First-principles data

| formula | symmetry | case | theory | remark | result |
|---|---|---|---|---|---|
| gaseous Zn(NiPr2) | - | name: (diisopropylamido)zinc | G0W0@ωB97X-D3(BJ)//ωB97X-D3(BJ) | not checked against measurements | ionization energy of occupied level 7, counted from the highest, degenerate levels grouped 12.4 eV; ionization energy of occupied level 8, counted from the highest, degenerate levels grouped 12.5 eV; ionization energy of occupied level 9, counted from the highest, degenerate levels grouped 12.5 eV; ionization energy of occupied level 10, counted from the highest, degenerate levels grouped 13.7 eV; ionization energy of occupied level 11, counted from the highest, degenerate levels grouped 14.1 eV; ionization energy of occupied level 12, counted from the highest, degenerate levels grouped 14.2 eV |
| (110) surface of ZnF2 with one extra ZnF2 unit | - | reaction Zn* + 2 F* + HBr(g) → ZnFBr(g) + HF(g) at the added Zn atom (originally bonded to 5 F), 1.65 nm² surface cell | rev-vdW-DF2//r2SCAN+rVV10 | r2SCAN+rVV10 missed its lab check on which materials etch | overall reaction energy per atom removed 1.01 eV |
| zircon-type HfSiO4 | - | Cu interstitial, optimal growth conditions for doping, Cu at 0 eV on a chemical-potential scale where the pure element is 0 | r2SCAN with HSE06 band edges | a lower state may be missing; an unsure finite-size correction; not checked against measurements | E_form at the VBM (q = +3) -2.49 eV |
| hydroxylated monoclinic HfO2(-111), with 2.3 terminal OH and 2.3 bridging OH per nm² | - | those unreacted O-H bonds that were held in place (4 per cell) around the step O-H* + GaEt3 → O-GaEt2* + C2H6, 1.3 nm² cell | finite-field PBEsol | not checked against measurements; the product may have lower forms; each bond is taken as a local mode | total IR intensity of their stretching modes after the reaction step (electric field normal to the surface) 73 km/mol |
| amorphous ternary oxide containing gallium and zinc in a mole ratio of 1 to 2 | - | Zn atom (bonded to 4 O at 1.91 to 2.08 Å), no defects, quench #5 | r2SCAN | such values missed their lab check; a learned potential made the glass | ⁶⁷Zn NMR quadrupolar coupling parameter C_Q 21.4 MHz; EFG asymmetry parameter η 0.39 |
| substitutional Zn on the Hf site in amorphous Hf41Si11N48 | - | mean of the per-site values | PBEsol on r2SCAN geometries | not checked against measurements; a learned potential made the glass; only 2 sites gave a value; sites were chosen for an easy hop of the host's atom | barrier to jump into a neighbouring Hf vacancy 0.25 eV |
| amorphous ternary oxide containing indium and zinc in a mole ratio of 1 to 2 | - | O atom (bonded to 1 In and 3 Zn; 2.76 Å from the defect) at interstitial H (charge -1; as H on metal; nearest metals Zn at 1.7 Å, Zn at 1.7 Å, Zn at 2.6 Å, Zn at 2.7 Å and Zn at 2.9 Å) | r2SCAN | not checked against measurements; a learned potential made the glass; usually not the lowest form at this charge; includes a lasting rearrangement of the glass; without the cell's charged background, about 0.2 eV higher per unit of positive charge; with the core hole its sign may differ | ΔEB(O 1s, initial state) with respect to the pristine-film O average -0.08 eV; defect-induced initial-state shift in the O 1s binding energy of the same atom -0.10 eV |
| ZrO2:Ge,Ti (3.12 and 3.12 cat%, respectively) in the monoclinic P21/c phase | - | fully relaxed, single Zr30GeTiO64 SQS | r2SCAN+rVV10 | - | average bond length of Ge 1.927 Å; average bond length of Ti 1.988 Å |
| the reactant complex of the gas-phase ligand exchange TaH3Br2 + SiH4 → TaH4Br + SiH3Br | - | singlet | ωB97X-D3(BJ) | - | r(Si–Br) for the bond made in the reaction 3.44 Å; Si-Br MBO (bond formed on reaction) 0.04 |
| substitutional Pt impurity at a lattice site 4.4 Å beneath the (10-11) surface of Ru | - | - | RPBE on rescaled rev-vdW-DF2 geometries | the same calculation in rev-vdW-DF2 missed its lab check on pure metals | reaction energy ΔE for host + Pt(s) → Pt-substituted host + Ru(s) -0.02 eV |
| amorphous In-Ga-Zn oxide (In:Ga:Zn = 10:1:1) | - | O atom (bonded to 4 In; 2.54 Å from the defect) at an O vacancy (charge 0; the missing O was bonded to 4 In; nearest metals In at 1.7 Å, In at 2.0 Å, In at 2.5 Å, In at 2.9 Å and Zn at 3.7 Å) | r2SCAN | such values missed their lab check; a learned potential made the glass; the sign means little, as η is near 1 | ¹⁷O quadrupolar coupling constant C_Q -1.78 MHz; EFG asymmetry parameter η 0.95 |
| amorphous ternary oxide containing indium and zinc in a mole ratio of 5 to 1 | - | O atom (bonded to 3 In; 3.16 Å from the defect) at interstitial H (charge +1; as a hydroxyl; nearest metals In at 2.6 Å, In at 2.8 Å, In at 2.9 Å, In at 2.9 Å and In at 3.1 Å) | r2SCAN | such values missed their lab check; a learned potential made the glass | ¹⁷O quadrupolar coupling constant C_Q 5.35 MHz; EFG asymmetry parameter η 0.18 |
| amorphous ternary oxide containing gallium and zinc in a mole ratio of 1 to 1 | - | Ga atom (with a share of the trapped electrons; neighbours O at 1.86, 1.92 and 1.96 Å; nearest metal Zn at 2.44 Å; 3.38 Å from the defect) at interstitial H (charge -1; as a hydroxyl; nearest metals Zn at 2.2 Å, Zn at 2.3 Å, Ga at 2.4 Å, Ga at 2.5 Å and Zn at 2.6 Å) | LAK on r2SCAN geometries | such values missed their lab check; a learned potential made the glass; metals trap two of the electrons; includes a lasting rearrangement of the glass | ⁷¹Ga quadrupole coupling C_Q (eQV_zz/h) -27.4 MHz; EFG asymmetry parameter η 0.21 |
| InP | - | P–Mg complex (P_In–Mg_In), charge +1, Cs symmetry, local vibrational mode: the highest of 12 found about its light atoms | r2SCAN | further local modes may be missing | kinetic energy distribution (KED) fraction for the P atom in the defect 0.61; squared amplitude of the mode's normalized mass-weighted eigenvector on one P atom 2.23 Å from the defect's P 0.24; highest proportion of the mode's vibrational kinetic energy localised on any one of the 3 P neighbours 2.27 Å from the P of the defect 0.05; proportion of the mode's vibrational kinetic energy localised on one P neighbour 2.27 Å from the P of the defect (2nd highest of 3 such neighbours) 0.03; proportion of the mode's vibrational kinetic energy localized on one P neighbor 2.27 Å from the P of the defect (3rd highest of 3 such neighbors) 0.03; angle between ⟨111⟩ and the displacement of the defect P atom 12 deg |
| SiI3N(CH3)2 adsorbed on the (131) surface of C54-phase TiSi2 with mixed Si/Ti termination (lattice parameters a < b < c) | - | - | detailed balance with unit sticking on r2SCAN+rVV10//rev-vdW-DF2 | the same calculation in rev-vdW-DF2 missed its lab check on binding energies; an adsorbed state has a lower form, perhaps behind a barrier; some starts fell apart, so it may be short-lived | log₁₀ of the desorption rate coefficient in s⁻¹ at 200 °C -0.2; log₁₀ of the desorption rate coefficient in s⁻¹ at 300 °C 2.9; log₁₀ of the desorption rate coefficient in s⁻¹ at 400 °C 5.1 |
| (CH3)3CNH2 on Ir(111) in the presence of preadsorbed EtCp (1.9 ligands/nm²) | - | surface cell area 1.61 nm² | rev-vdW-DF2 | - | d(N_ads–Ir_surf), shortest 2.19 Å; d_max(C-C) within the adsorbate 1.54 Å; C–N bond length in the adsorbate 1.51 Å |
| bare GaAs(111)A(2×2) slab | - | neutral Se atom on As's site, 1.66 nm² surface cell | r2SCAN+rVV10 | this method missed its lab check; may include the trapping of the dopant's carrier | ΔE_seg(6→2, 3-fold site), negative = favourable -0.59 eV; energy change on moving the atom from the sixth to the fourth layer -0.12 eV |
| clean Ge(111)-2x2, adatom model | - | reaction Si3H8(g) → SiH(SiH3)2* + H* (dissociative adsorption; SiH(SiH3)2 goes to the Ge rest atom and H to the Ge adatom) at an adatom and the nearest rest atom (bare Ge and bare Ge), 1.66 nm² surface cell | r2SCAN+rVV10 | not checked against measurements | adsorption energy before reaction (negative if bound) -0.46 eV; reaction energy with the separated reactants as the zero of energy, to the product -0.40 eV |
| h-BN | P63/mmc | Mg on B's site next to Si on B's site, at the measured lattice, charge +1, spin 1/2, about C1 symmetry, nucleus: N with 3 B at 1.44 to 1.45 Å, 2.39 Å from the atom with the most spin | HSE06 | - | p-orbital spin population in the atom's PAW sphere 0.032 electrons |
| the gas-phase abstraction RhH(CO)4 + Cl → Rh(CO)4 + HCl | - | - | r2SCAN-D4//ωB97X-D3(BJ) | the same calculation in ωB97M-V missed its lab check on transition metals' reaction enthalpies | ΔHr(T = 298 K) -149.5 kJ mol⁻¹ |
| C_O-H complex near the amorphous Al2O3/bixbyite In2O3(001) interface | - | 0.4 Å into the a-Al2O3 from interface 1 | HSE06 | one site in one model | net spin magnetic moment in charge state +1 0.00 Bohr magnetons |
| interstitial O atom in the vicinity of the SiO2/Si3N4 interface | - | distance to interface 2 = 1.5 Å, in a-Si3N4, CN(Si) = 3 at q = +2, CN(Si) = 2 at q = -2 | HSE06 | one site in one model | net spin magnetic moment in charge state 0 0.00 Bohr magnetons; nearest-neighbor distance of the O atom, to N, charge state 0 1.443 Å; q_IAO(O), charge state 0 -0.58 e |
| bare AlN(10-10) | - | surface N atom (bonded to 3 Al, and to Ti of the adsorbate; level with the adsorbate-free surface's top heavy atom) beside the adsorbed product of the step Ti(NMe2)4 → Ti(NMe2)3* + NMe2*, coverage 1.08 per nm² | r2SCAN+rVV10 | the product may have lower forms | distance from N to its nearest bonded Al neighbour 1.87 Å; maximum bond distance r_max(N–Al) 1.90 Å; substrate–adsorbate bond distance d(N–Ti) 2.02 Å |
| α-quartz SiO2 | P3221, No. 154 | vacancy–Al complex (V_O–Al_Si), M_tot = 0 μ_B at q = +1, M_tot = 1 μ_B at q = 0, metastable state at q = 0 | HSE06 | one charge is never the lowest (negative U); such energies were too low in their lab check | vertical photoionization energy for electron emission from charge state 0 3.83 eV; vertical PL energy, valence band hole captured by the defect at q = 0 4.00 eV |
| cubic BAs | - | Sc replacing B, dopant-favourable growth limit, (Δμ_Sc, Δμ_B) = (-3.19, -0.24) eV with respect to the elements | r2SCAN with HSE06 band edges | not converged with the cell's size; not checked against measurements | E_form at the VBM (q = +2) 5.26 eV; E_form at the VBM (q = +1) 5.32 eV; E_form at the VBM (q = 0) 5.52 eV; E_form at the VBM (q = -1) 7.57 eV; midgap formation energy 5.52 eV |
| hydroxylated wurtzite ZnO(0001), with 5.6 bridging OH per nm² | - | reaction O-H* + SnCl4 → O-SnCl3* + HCl (first ligand exchange), 1.08 nm² supercell | HSE06-D3(BJ)//r2SCAN+rVV10 | r2SCAN+rVV10 missed its lab check on barriers; other bonds change too; the polar slab has an unscreened field | forward barrier relative to an intermediate 1.56 eV; barrier height measured from the separated reactants -2.11 eV; reverse barrier from an intermediate 1.15 eV; effective activation barrier E_eff (maximum height of any state above any preceding state, desorption included) 2.19 eV |
| reaction Rh(EtCp)(cod)* → Rh(cyclo[C(CHCH3)CHCHCHCH])(cod)* + H* on Rh(211) precovered with 11.2 H per nm² | - | 1.78 nm² cell, cod: 1,5-cyclooctadiene | harmonic transition-state theory on rev-vdW-DF2 | this method missed its lab check on clean surfaces' barriers; an adsorbate's ring lies on the surface, and has nearly left its metal; may be too fast, as any rise to the separated fragments isn't counted | log10 of the forward rate constant in s⁻¹ at 200 °C 6.7; log10 of the forward rate constant in s⁻¹ at 300 °C 7.8; log10 of the forward rate constant in s⁻¹ at 400 °C 8.5 |
| gas-phase dissociative electron attachment e⁻ + SiEt4 → SiEt3 + C2H5⁻ | - | - | CCSD(T)//ωB97X-D3(BJ) | not checked against measurements | thermochemical threshold at 0 K 4.01 eV |
| Si(111) with adsorbed H covering the rest of the surface | - | band of the antisymmetric B-H stretch of BH3 bonded to Si (one mode per cell) at the reacting site after the step B2H6(g) → BH3* + BH3(g) (at two neighbouring top atoms (bare Si and bare Si)), cell area 1.2 nm² | rev-vdW-DF2 | the product may have lower forms | harmonic frequency 2448 cm^-1 |
| bare Cu2O (111) substrate | - | I atom (in H2ISi; bonded to Si, and to Cu of the surface) of reacted SiH2I2 (split into H2ISi (on Cu and O) and I (on Cu)), 0.81 nm⁻² coverage | r2SCAN+rVV10 | another termination may be more stable; the surface is metastable, as it has a lower form; includes a rearrangement of the slab; other products may be lower | d(I–Si) 2.58 Å; adsorbate–surface I–Cu bond length 2.47 Å; height above the topmost non-hydrogen atom of the adsorbate-free surface 1.8 Å |
| NbN | P-6m2, No. 187 | Ca replacing Nb | optB86b-vdW on r2SCAN geometries | not checked against measurements; a structure wasn't relaxed in its final electronic state | heat of solution of calcium (references: bulk Ca and bulk Nb) 2.35 eV |
| amorphous Al2O3 surface with F at an areal density of 7.2 atoms/nm² | - | C atom (bonded to H and 2 C, and to Al of the surface) of intact adsorbed MgCp2, 0.90 nm⁻² coverage | PBEsol ΔSCF on r2SCAN+rVV10 geometries | its lab check passed, but had no case like this; one small patch, and a learned potential made the glass; the surface is metastable, as it has a lower form; partly dissociated, with a bond stretched by over 18%; a bond of the surface opens | binding energy Eb of the carbon 1s level with respect to the vacuum level of the surface without adsorbates (calibrated to one measured line) 290.90 eV |